Simulation summary

Calculations on an O atom (bonded to 1 In, 1 Ga and 1 Zn; 3.23 Å from the defect) at an O vacancy (charge +2; the missing O was bonded to 3 In; nearest metals In at 2.1 Å, In at 2.2 Å, In at 2.2 Å, Zn at 3.0 Å and In at 3.2 Å) in amorphous-phase InGaZnO4 with r2SCAN (remark: not checked against measurements; a learned potential made the glass; without the cell's charged background, about 0.2 eV higher per unit of positive charge; with the core hole its sign may differ) yield an initial-state O 1s core-level binding energy shift relative to the O average in the defect-free film of 0.12 eV and a change in the atom's initial-state O 1s binding energy on introducing the defect of 0.12 eV.